First-principles data

Nb$_4$MgC$_2$As [P-6m2], using the Nb$_4$ZnC$_2$As cell parameters by DFT-PBEsol → calculated E$_{gap}$ 0.0 eV
Be$_2$CdZn$_2$Se$_5$ [I-4m2] by PET-OMat-S (machine-learned potential) → bulk modulus K 59 GPa
CsAlTe2 [Immm], at 8 GPa by DFT-PBEsol → atomic volume 30 Å^3/atom
Sc$_3$IrZn$_2$ [I4/mmm] by DFT (r2SCAN) → unit-cell parameter a 4.648 Å, c-axis lattice parameter 19.71 Å, crystal density 7.140 g cm⁻³, nearest-neighbor distance averaged over all atoms 2.820 Å, shortest center-to-vertex distance in the Ir coordination polyhedron 2.799 Å, longest center-to-vertex distance in the Ir coordination polyhedron 2.853 Å
ordered Sn$_{0.5}$Si$_{0.5}$C$_3$ [Amm2], -1% uniaxial deformation along [010] by r²SCAN+rVV10 → real refractive index (193 nm) 1.058, imaginary part of the refractive index at 193 nm 0.944
Mo$_2$WRu$_4$Co [C2/m] by PET-OMat-S (machine-learned potential) → atomic volume 14 Å^3/atom
Al2SnN [P63/mmc] by hybrid DFT (HSE06) → calculated E$_{gap}$ 0.0 eV
YPd$_2$Tl$_3$ [P6/mmm] by MN12-L → calculated E$_{gap}$ 0.0 eV